Calculated properties

MACE-MPA-0+D3(BJ) (machine-learned potential) gives Al3InO4 [Amm2] (remark: doubtful: the cell and its end members may not have kept one structure) an InO–AlO mixing energy (I4/mmm endmembers as reference) of 6.675 meV/atom.
MACE-MPA-0 (machine-learned potential) predicts that a neutral Zn-on-Hf antisite in Zn2Co2Ir2TiHf [P-4m2] (32-atom cell, from the pure elements) has a defect formation energy of 1.8 eV.
PET-OMAD-S (machine-learned potential) gives LaAuAl5Ga [P4mm] a bulk modulus K of 78 GPa.
MACE-MPA-0 (machine-learned potential) gives a substitutional Ge impurity at the Sn site (8-fold site) in Sn3Sc4Y2O2 [I4/mmm] (1 in 9) a substitution energy of -0.5 eV.